Q: What does LAK on r2SCAN geometries give for an O atom (bonded to 1 In and 2 Ga; 3.31 Å from the defect) at an O vacancy holding two H (charge 0; as two H on metals; the missing O was bonded to 2 Ga and 1 Zn; nearest metals Ga at 1.9 Å, Zn at 2.1 Å, Ga at 2.2 Å, In at 3.4 Å and Ga at 3.7 Å) in a-InGaZnO4 (low density, 5.24 g/cc) (remark: such values missed their lab check; a learned potential made the glass)?
A: The ¹⁷O QCC (C_Q) is 5.38 MHz.